LDA gives a neutral Li interstitial in LaHCl2 (space group P63/mmc) (32-atom cell, from the pure elements) (remark: doubtful: it includes the strain energy of another functional's geometry) an E_f of 0.21 eV. GGA-PBEsol predicts that Fr₂NaAlCl₆ (space group Fm3̄m) has a Hill-averaged Poisson ratio of 0.261, a vL (polycrystal) of 3.049 km/s, a polycrystalline shear wave velocity of 1.735 km/s and a Debye temperature from elastic constants of 190.7 K. PET-OMAD-S (machine-learned potential) predicts that HfRu₂Si₂ (space group I4/mmm) has an elastic modulus C44 of 65.08 GPa, a Hill-averaged Poisson ratio of 0.333, a vL (polycrystal) of 5.511 km/s, a polycrystalline shear wave velocity of 2.755 km/s and a Debye temperature from elastic constants of 372.1 K. GGA-PBEsol gives bismuth substituting for indium (Bi_In) in D019 Ti₃In (1 out of 6) an energy of substitution of -0.04 eV.